Simulation summary

- CuAlO(AsO4) (P21/c, monoclinic), T = 600 K: r2SCAN lattice thermal conductivity along the a axis within a single 100 nm grain 2.4 W/mK, intragranular κ_lat along the b axis (grain size 100 nm) 3.1 W/mK, intragranular κ_lat along the c axis (grain size 100 nm) 2.1 W/mK
- BiSiF7 (P21): r2SCAN (remark: signs depend on the cell's orientation) piezoelectric modulus e34 -0.10 C m⁻², piezoelectric modulus e36 -0.17 C m⁻²
- tetragonal La2CoO4 (I4/mmm, tetragonal): r2SCAN+U NN Co–O separation 1.94 Å, NN La–O separation 2.30 Å
- TlBF4 (Pnma, orthorhombic): r2SCAN energy above hull (E_hull) 0.0 meV per atom, crystal binding energy relative to isolated atoms 4.80 eV per atom, D_calc 5.24 g/cm3, formation energy per atom including spin-orbit coupling -2.796 eV per atom
- Sr2In2O5 (C2/m, monoclinic), electron carriers: r2SCAN + spin-orbit coupling S at carrier concentration 1e+18 cm⁻³ and T = 600 K -427 μV K⁻¹, S at carrier concentration 1e+19 cm⁻³ and T = 600 K -235 μV K⁻¹, S at carrier concentration 1e+20 cm⁻³ and T = 600 K -83 μV K⁻¹
- AgAlSiTe4 (I-4, tetragonal): r2SCAN+rVV10 (remark: without LO-TO splitting) maximum zone-center phonon frequency (no LO-TO splitting) 363 cm-1
- LaYV2O8 (I-4m2), at 300 K: r2SCAN lattice thermal conductivity along the a axis within a single 100 nm grain 3.6 W/mK, intragranular κ_lat along the b axis (grain size 100 nm) 3.6 W/mK, intragranular κ_lat along the c axis (grain size 100 nm) 4.9 W/mK
- InGa7Sb8 (F-43m, cubic), In 3d photoelectron line, reference: indium, in space group 139: r2SCAN binding energy below the valence band edge 444.09 eV, XPS chemical shift 0.19 eV, initial-state CLS -0.18 eV, final-state contribution to the core-level shift 0.37 eV